{"compound": "non-crystalline InGaZnO4 formed by cooling at 3 kelvin per picosecond", "system": "Ga atom (bonded to 4 O; 2.37 Å from the defect) at interstitial H (charge -1; as a hydroxyl; nearest metals Ga at 2.4 Å, Zn at 2.5 Å, Zn at 2.9 Å, Zn at 2.9 Å and Ga at 3.1 Å)", "method": "r²SCAN", "remark": "not checked against measurements; a learned potential made the glass; metals trap two of the electrons, and in HSE06 such forms are almost never as stable as charge +1; without the cell's charged background, about 0.2 eV higher per unit of positive charge; with the core hole its sign may differ", "Ga 1s XPS binding energy shift (initial-state approximation) referenced to the mean of all Ga sites in the defect-free film [eV]": -0.09, "Ga 1s binding energy shift without final-state effects, relative to the same atom in the absence of the defect [eV]": 0.35}